Calculated properties

* ring opening of SiF2O(SiH2O) (a cluster model for strained SiO2) by H3PO4 in water at the Si–O bond of SiF2-O, plus 3 explicit H2O, etchant conc. 1 M, proceeding associatively: ωB97M-V/SMD//B3LYP-D4 (remark: this method missed its lab check) Gibbs energy barrier at 25 °C (largest rise from the reactants or any minimum reached first) 42.2 kJ/mol, log10 of the Eyring rate per bond in s⁻¹ (25 °C, 1 mol/L of etchant) 5.4
* water-induced Si–O bond rupture in a low-κ organosilicate modeled as a Si(CH3)3-OH cluster in aqueous solution, pure water, 3 explicit water molecules added, direct reaction, no adduct formed: PBE0-D3(BJ)/SMD//B3LYP-D4 (remark: this method missed its lab check) Gibbs energy barrier at 25 °C (largest rise from the reactants or any minimum reached first) 153.4 kJ/mol, log10 of the Eyring rate per bond in s⁻¹ (25 °C, in pure water) -14.1
* the aqueous oxidation of the Si-Ge bond of SiH(OH)2-GeH3 (a cluster model of SiGe) by H2SO5, 3 further explicit waters, etchant at 1 mol/L, its parts already together, multistep oxidation: r²SCAN-D4/SMD//B3LYP-D4 (remark: this method missed its lab check; ωB97M-V's barriers for Ge and SiGe are far above those from measured etch rates) Gibbs energy barrier at 25 °C (largest rise from the reactants or any minimum reached first) 47.8 kJ/mol, log10 of the Eyring rate per bond in s⁻¹ (25 °C, 1 mol/L of preassociated etchant) 4.4
* Si-Si oxidation in the Si(SiH3)(OH)2-SiH3 silicon cluster model by H2O2(aq), 4 additional explicit waters, etchant concentration 1 mol L⁻¹, via a stepwise oxidation mechanism, not the lowest route located: r²SCAN-D4/SMD//B3LYP-D4 (remark: this method missed its lab check) Gibbs energy barrier at 25 °C (largest rise from the reactants or any minimum reached first) 58.9 kJ/mol
* silicon–oxygen bond rupture by HF together with a second HF in water for the Si(CH3)2(OH)–OSi(OH)3 cluster representing a low-k organosilicate, 3 additional explicit water molecules, 1 M preassociated etchant, alternative associative pathway, not the lowest path found: r²SCAN-D4/SMD//B3LYP-D4 (remark: this method missed its lab check) Gibbs energy barrier at 25 °C (largest rise from the reactants or any minimum reached first) 64.5 kJ/mol
* the aqueous cleavage of the Ge-Ge bond of GeH-Ge at a corner of a ten-atom cage cut from germanium and capped with H, as on a (111) face (a cluster model of germanium) by HF2⁻, 3 further explicit waters, etchant at 1 mol/L, direct path with no adduct: ωB97M-V/SMD//B3LYP-D4 (remark: this method missed its lab check; rough, as its top isn't a saddle; ωB97M-V's barriers for Ge and SiGe are far above those from measured etch rates) Gibbs energy barrier at 25 °C (largest rise from the reactants or any minimum reached first) 148.3 kJ/mol, log10 of the Eyring rate per bond in s⁻¹ (25 °C, 1 mol/L of etchant) -13.2, log10 of the second-order Eyring rate constant per bond in L mol⁻¹ s⁻¹ (25 °C, dilute limit) -13.2
* Hf–O bond cleavage in Hf(OH)3-OHf(OH)3 (a cluster model of HfO2) by HF in aqueous solution, no extra explicit H2O, [etchant] = 1 M, pathway where the new group coordinates to the metal first: LC-ωPBE-D3(BJ)/SMD//B3LYP-D4 (remark: this method missed its lab check; the metal has fewer neighbors than in many solids, so may react far more easily than its film; the metal may hold too few waters; ωB97M-V's barriers on metals are below measured ones; forms with a further bridge, which can be much lower, were left out) Gibbs energy barrier at 25 °C (largest rise from the reactants or any minimum reached first) 64.1 kJ/mol, log10 of the Eyring rate per bond in s⁻¹ (25 °C, 1 mol/L of etchant) 1.6
* Si-H cleavage reaction between the NH2O⁻ anion and SiGe in aqueous media (cluster model: SiH(GeH3)2-H), 3 additional explicit water molecules, 1 M etchant, associative pathway, not the lowest path found: ωB97M-V/C-PCM//B3LYP-D4 (remark: this method missed its lab check; rough, as a constrained structure stands in for a saddle) Gibbs energy barrier at 25 °C (largest rise from the reactants or any minimum reached first) 70.8 kJ/mol
* Si-H bond of Si(SiH3)F2-H, a model cluster for silicon, oxidized by aqueous H2O2 in the presence of HF, multi-step oxidation pathway, 3 extra explicit waters, 1 mol L⁻¹ pre-associated etchant: PBE0-D3(BJ)/SMD//B3LYP-D4 (remark: this method missed its lab check) Gibbs energy barrier at 25 °C (largest rise from the reactants or any minimum reached first) 70.2 kJ/mol, log10 of the Eyring rate per bond in s⁻¹ (25 °C, 1 mol/L of preassociated etchant) 0.5
* OH⁻-mediated Ta–O bond scission in the Ta2O5 model cluster TaO(OH)2-OTaO(OH)2 in water, reactants plus 4 explicit H2O, etchant conc. 1 M, hydrolysis route: r²SCAN-D4/SMD//B3LYP-D4 (remark: this method missed its lab check; the metal has fewer neighbors than in many solids, so may react far more easily than its film; the metal may hold too few waters; ωB97M-V's barriers on metals are below measured ones; forms with a further bridge, which can be much lower, were left out) Gibbs energy barrier at 25 °C (largest rise from the reactants or any minimum reached first) 56.3 kJ/mol, log10 of the Eyring rate per bond in s⁻¹ (25 °C, 1 mol/L of etchant) 2.9
* neutral aqueous hydrolysis of Si(OH)2F–OSi(OH)3 (a cluster mimicking SiO2) at the Si–O bond, in pure water, 4 extra waters treated explicitly, associative pathway other than the most favorable one found: LC-ωPBE-D3(BJ)/SMD//B3LYP-D4 (remark: this method missed its lab check) Gibbs energy barrier at 25 °C (largest rise from the reactants or any minimum reached first) 55.3 kJ/mol
* reaction in which HO2⁻ in water oxidizes the silicon–silicon bond of the Si model cluster Si(SiH3)F2-SiH3, 4 additional explicit water molecules, 1 M etchant, stepwise oxidation: ωB97M-V/SMD//B3LYP-D4 (remark: this method missed its lab check; a deeper minimum may come first, from which it would be higher) Gibbs energy barrier at 25 °C (largest rise from the reactants or any minimum reached first) 35.0 kJ/mol, log10 of the Eyring rate per bond in s⁻¹ (25 °C, 1 mol/L of etchant) 6.7
* wet-etch reaction in which HF in water breaks the Si-Si bond of silicon modeled as a Si(SiH3)(OH)2-SiH3 cluster, no additional explicit H2O molecules, 1 mol/L etchant, direct route without an adduct: r²SCAN-D4/SMD//B3LYP-D4 (remark: this method missed its lab check) Gibbs energy barrier at 25 °C (largest rise from the reactants or any minimum reached first) 132.9 kJ/mol, log10 of the Eyring rate per bond in s⁻¹ (25 °C, 1 mol/L of etchant) -10.5
* the aqueous cleavage of the In-O bond of In(OH)2(H2O)-OSn(OH)3 (a cluster model of an oxide of In, Ga, Zn or Sn, such as IGZO or ITO) by HF with H3O⁺, 3 further explicit waters, etchant at 1 mol/L, its parts already together, a path on which the metal first binds the new group: r²SCAN-D4/SMD//B3LYP-D4 (remark: this method missed its lab check; the metal has fewer neighbors than in many solids, so may react far more easily than its film; the metal may hold too few waters; ωB97M-V's barriers on metals are below measured ones; forms with a further bridge, which can be much lower, were left out) Gibbs energy barrier at 25 °C (largest rise from the reactants or any minimum reached first) 45.8 kJ/mol, log10 of the Eyring rate per bond in s⁻¹ (25 °C, 1 mol/L of preassociated etchant) 4.8
* Si–N bond cleavage in Si(NH2)2(OH)-NHSiH3 (silicon nitride cluster model) via acid hydrolysis with aqueous H3O⁺, plus 2 explicit H2O, etchant conc. 1 M, proceeding associatively: DLPNO-CCSD(T)/CBS//B3LYP-D4 plus ωB97M-V/SMD solvation (remark: this method missed its lab check; probably overstates the barrier, as another protonated group would leave first; ωB97M-V's Si-N barriers are far below those from measured etch rates) Gibbs energy barrier at 25 °C (largest rise from the reactants or any minimum reached first) 69.2 kJ/mol, log10 of the Eyring rate per bond in s⁻¹ (25 °C, 1 mol/L of etchant) 0.7
* Si(OSiH3)(OH)2–OH + H2O (aqueous Si–O cleavage assisted by H3PO4, SiO2 cluster model), plus 3 explicit H2O, etchant conc. 1 M, proceeding associatively: PBE0-D3(BJ)/SMD//B3LYP-D4 (remark: this method missed its lab check) Gibbs energy barrier at 25 °C (largest rise from the reactants or any minimum reached first) 77.5 kJ/mol, log10 of the Eyring rate per bond in s⁻¹ (25 °C, 1 mol/L of etchant) -0.8